First-principles data

Calculations on the initial uptake of bis(ethylcyclopentadienyl)ruthenium with no inhibitor on bare Ru(0001) versus methylated amorphous SiO2 (SiOCH model) with 2.8 Si-CH3 per nm² and 1.4 OH per nm² (precursor at 10 Pa) with transition-state theory on optB88-vdW//r2SCAN+rVV10 (no better than guessing on published processes) (remark: r2SCAN+rVV10 missed its lab check on sticking probabilities; first steps on ideal surfaces, not a film's selectivity; one patch of a glass that a learned potential made; the slab may have a lower form; this approach missed its lab check on selectivity; uptake on Ru(0001) may be too high; uptake on SiOCH may be too high) yield a log10 of the relative uptake rate on Ru(0001) versus SiOCH at 250 °C of 14.7 and a log10 of the relative uptake rate on Ru(0001) versus SiOCH at 350 °C of 12.4.